At the LAK on r²SCAN geometries level, In2O3 (Ia-3) with Te on 3.12% of the In sites (9.5×10²⁰ cm⁻³) (periodic array of neutral dopants, site beside 6 O, at the undoped r2SCAN lattice, site symmetry 3, no spin-orbit coupling) (remark: not checked against measurements; another form is close in energy, and other methods may prefer it) shows a shift of the lowest split CBM level upon doping of -1.091 eV, a spectral weight of the lowest sublevel of the split CBM of 32 %, an energy of the second-lowest split conduction-band-edge level in the doped crystal relative to the undoped edge of 0.390 eV and a Bloch spectral weight of the next-to-lowest level of the split CB edge of 65 %.

According to PBEsol on r²SCAN+rVV10 geometries, rutile TiO2 codoped with 1 Y_Ti and 1 P_Ti per 16 f.u. (lowest-energy config. found, stress = 0, SG P1, ideal rutile axes, a ≤ b) (remark: this method missed its lab check; the rutile cell can't hold a distortion that may lower it) has an optical dielectric constant along the a axis of 6.25, an ε_∞ along b of 6.32 and a high-frequency dielectric constant along c of 7.49.

According to r²SCAN on HSE06 geometries, As on C's site next to Mg on C's site in C (Fd-3m) (charge 0, spin 1/2, about C3v symmetry, nucleus: C with 4 C at 1.53 to 1.54 Å, 6.1 Å from the atom with the most spin, mean of 3 alike) (remark: in a test radical the isotropic part was over 25% off the all-electron value) has an isotropic HFCC for ¹³C of 8.21 MHz and an axial component b of the carbon-13 hyperfine tensor (A∥ = a + 2b) of 0.85 MHz.

According to r²SCAN ΔSCF on r²SCAN+rVV10 geometries, a Cl atom (in Cl3Ti; bonded to Ti, and to Ti of the surface; one of 2 alike) of the adsorbed product of the step TiCl4 → TiCl3* + Cl* on bare rutile TiO2(110) (coverage 0.87 per nm²) (remark: not checked against measurements; the product may have lower forms) has a Cl 2p3/2 BE shift (reference: Cl attached to Ti in TiCl4 vapor) of -1.96 eV, a Cl 2p3/2 binding-energy shift excluding final-state relaxation, relative to Cl bound to Ti in gaseous TiCl4 of -0.51 eV and a core-hole screening part of the Cl 2p3/2 CLS relative to Cl bonded to Ti in an isolated TiCl4 molecule of -1.45 eV.

At the HSE06 on r²SCAN geometries level, an H on metal at an O vacancy holding one H (charge -1; with two electrons trapped on metals) in low-density a-InGaZnO4 (ρ = 5.53 g/cm³) (remark: such values missed their lab check, which had only other elements; a learned potential made the glass; some sites may ionize in a larger cell; some sites aren't minima in HSE06; some sites include a lasting rearrangement of the glass; most sites are probably less stable than at charge +1) shows a mean abs(C_Q) of ²H over 4 sites coordinated by 1 In and 1 Zn of 0.057 MHz and an average absolute quadrupolar coupling constant C_Q of H-2, 3 sites bonded to 2 Zn of 0.059 MHz.

According to r²SCAN, Sc diffusion along the (11-21)[1-100] symmetric tilt grain boundary in hcp Ru (remark: this method missed its lab check) has a relative energy of substitutional Sc, referenced to the most stable Sc state there of 0.00 eV and a ΔE(Sc_Ru–V_Ru) vs. the lowest-energy Sc configuration there of 1.35 eV.

According to HSE06 on r²SCAN geometries, an O atom (bonded to 1 In and 2 Ga at 1.80 to 2.05 Å) in amorphous indium gallium oxide with an atomic In:Ga ratio of 1:2 (undefected host, quenched structure no. 8) (remark: such values missed their lab check; a learned potential made the glass) has an oxygen-17 quadrupolar coupling C_Q of 5.67 MHz.

According to transition-state theory on RPBE//r²SCAN+rVV10, the reaction SiHCl3(g) → SiCl3* + H* (dissociative adsorption; SiCl3 goes to the Sn atom and H to the Ge atom) at the two atoms of one dimer (bare Ge and bare Sn) on otherwise H-covered Ge(001)-2×1 (2.56 nm² cell) (remark: r2SCAN+rVV10 missed its lab check on barriers) has a log10 of the reaction rate per free site in s⁻¹ from the gas at 1 Torr and 300 °C of -8.3, a log10 of the reaction rate per free site in s⁻¹ from the gas at 1 Torr and 400 °C of -6.9 and a log10 of the reaction rate per free site in s⁻¹ from the gas at 1 Torr and 500 °C of -5.8.

According to RPBE, In2O3 (Ia-3) (bixbyite-type structure, in shear on (011) along [100], other stresses relaxed) has a true shear stress τ at γ = 20.3% of 8.64 GPa, a true shear stress τ at γ = 21% of 8.65 GPa, a true shear stress τ at γ = 21.9% of 8.53 GPa, a true shear stress τ at γ = 22.8% of 8.29 GPa and a true shear stress τ at γ = 24.5% of 7.93 GPa.

At the r²SCAN molecular dynamics level, one impact of a neutral 50 eV Ar atom on clean Si0.5Ge0.5(100) with the p(2×2) buckled-dimer reconstruction (incidence angle 0° from the normal, aiming point displaced 0.1 Å from the centre of the widest gap between the outermost atoms, closest approach of the incident line 0.51 Å to Ge 2.9 Å down and 1.52 Å to Ge 4.3 Å down from the top, substrate temperature 0 K, at the moment of largest force on the projectile) (remark: one trajectory, not a mean) shows a net force on the projectile of 84.8 eV/Å, a projectile–nearest Ge distance of 1.40 angstrom and a kinetic energy (KE) of the impinging particle of 11.88 eV.

At the LAK ΔSCF on r²SCAN geometries level, a Ga atom (neighbours O at 1.80, 1.81, 1.85 and 1.91 Å; nearest metal Ga at 2.85 Å; 2.44 Å from the defect) at interstitial H (charge +1; as a hydroxyl; nearest metals Ga at 2.4 Å, Ga at 2.5 Å, Ga at 2.5 Å, Zn at 2.6 Å and In at 3.1 Å) in amorphous InGaZnO_x (In/Ga/Zn molar ratio 1/3/2) (remark: not checked against measurements; a learned potential made the glass; without the cell's charged background, about 0.2 eV higher per unit of positive charge) shows a Ga 2p BE shift vs. mean Ga BE of the defect-free film of 0.34 eV.

At the r²SCAN+rVV10 level, a C atom (bonded to 3 C) of intact adsorbed Pt(MeCp)Me3 on clean (0001) surface of β-Si3N4 (surface coverage 0.67 nm⁻²) (remark: the surface is metastable, as it has a lower form; partly dissociated, with a bond stretched by over 18%; at best metastable, as a reacted form is lower) shows a minimum C–C bond length of 1.36 angstrom, a d_max(C–C) of 1.49 angstrom and a height z (z = 0 at the top heavy atom of the adsorbate-free surface) of 3.6 angstrom.

At the HSE06 on r²SCAN geometries level, an O atom (bonded to 1 Ga and 2 Zn; 2.95 Å from the defect) at an O vacancy (charge +2; the missing O was bonded to 4 Zn; nearest metals Zn at 2.1 Å, Zn at 2.4 Å, Zn at 2.5 Å, Zn at 2.5 Å and Zn at 3.0 Å) in amorphous Ga-Zn oxide (Ga:Zn = 1:5) (remark: such values missed their lab check; a learned potential made the glass) shows an oxygen-17 quadrupolar coupling C_Q of 5.11 MHz.

At the r²SCAN ΔSCF level, an O atom (neighbours Ga at 1.82 Å (which has 4 O), Ga at 1.93 Å (5 O), In at 2.22 Å (2 O); 3.57 Å from the defect) at an O vacancy holding one H (charge -1; as H on metal; the missing O was bonded to 1 In and 2 Ga; nearest metals Ga at 1.8 Å, Ga at 2.0 Å, In at 2.5 Å, Zn at 3.3 Å and Ga at 3.4 Å) in amorphous InGaZnO_x (In/Ga/Zn molar ratio 1/4/1) (remark: not checked against measurements; a learned potential made the glass; it may ionize in a larger cell; metals trap two of the electrons, and in HSE06 such forms are almost never as stable as charge +1; without the cell's charged background, about 0.2 eV higher per unit of positive charge) shows an O 1s BE shift vs. mean O BE of the defect-free film of -0.84 eV.

According to r²SCAN+rVV10 on rev-vdW-DF2 geometries, an ordered monolayer of the amine C18H39N (R-NH2 → RNH2*, R = octadecyl) on clean (110) facet of RuO2 (coverage 3.4 molecules nm⁻², 2 per surface cell) (remark: not checked against measurements; r2SCAN+rVV10's magnetism here may be an artefact; without spin, though the layer may be magnetic) has an energy of reaction per attached molecule starting from the unfunctionalised substrate and the gas (negative if downhill) of -3.51 eV.

According to PBEsol ΔSCF on r²SCAN+rVV10 geometries, a Cl atom (bonded to Ta, and to Hf of the surface; Cl-Ta 2.40 Å, Cl-surface Hf 2.85 Å) of intact adsorbed TaCl5 on clean (001)-oriented monoclinic HfO2 surface (surface coverage 0.95 nm⁻²) (remark: not checked against measurements; the surface is metastable, as it has a lower form; at best metastable, as a reacted form is lower) has a Cl 2p3/2 core-level shift vs. the mean of the 5 Cl atoms bonded to Ta in gas-phase TaCl5 of -1.18 eV.